First-principles data

formula	space group	theory	color coordinate L*	a*	CIE b*	CIELAB chroma
CaPt$_4$In$_6$	I-42m, tetragonal	r2SCAN	77	-4	-6	7
Ba6SeS3Br2	C2/m	r²SCAN+rVV10	23	-4	-19	20
Si2Se	Cmcm	r²SCAN+rVV10	63	0.00	-1	1
SrPd$_2$Bi	R-3m, rhombohedral	r²SCAN+rVV10	74	3	19	19
LaPdAl$_2$	Cmcm, orthorhombic	r2SCAN	77	0.00	3	3
Sr$_2$PdPt$_3$Si$_4$	P-4m2, tetragonal	r2SCAN	83	-5	17	18
Y$_2$TaIr$_3$	P6$_3$/mmc, hexagonal	r2SCAN	77	2	2	3
Pd$_5$Pt$_2$Zn$_4$	C2/m, monoclinic	r2SCAN	81	0.00	5	5
ordered Zr$_{0.5}$Ti$_{0.5}$As$_{0.5}$P$_{0.5}$	P-6m2, hexagonal	r2SCAN	75	1	4	4
SrLaSe$_2$	P4/mmm, tetragonal	r²SCAN+rVV10	38	16	5	17
Sc$_3$PSe$_2$	Immm, orthorhombic	r2SCAN	51	3	-10	10
Pd2AuIn2	P4/mbm	r2SCAN	81	0.00	2	2
ordered Hf$_{0.5}$Zr$_{0.5}$W$_2$	F-43m, cubic	r2SCAN	81	-1	-2	2
Sc$_3$ZrO$_6$	P2$_1$/m, monoclinic	r2SCAN	47	-3	18	19
La$_2$Au$_4$AlGe$_3$	P-4m2, tetragonal	r2SCAN	78	-2	2	3
ScPd$_3$Au$_3$	R-3, rhombohedral	r2SCAN	79	1	1	1
CaYPd$_2$Al$_4$	Amm2, orthorhombic	r2SCAN	78	2	-1	2
MgPdPtAu	Pmmm, orthorhombic	r2SCAN	83	-1	1	1
Al$_5$Si	Cmmm, orthorhombic	r2SCAN	95	-1	-1	2
SrSbAs	Cm, monoclinic	r²SCAN+rVV10	70	0.00	-6	6
Zr$_8$C$_4$O	P-4m2, tetragonal	r2SCAN	71	2	1	2
LaVON	P4/nmm, tetragonal	r2SCAN	68	7	10	13
Zr$_6$PtBi$_2$	P-62m, hexagonal	r2SCAN	78	0.00	5	5
Ba$_2$SrPd$_4$Sn$_3$	P-4m2, tetragonal	r2SCAN	71	13	3	13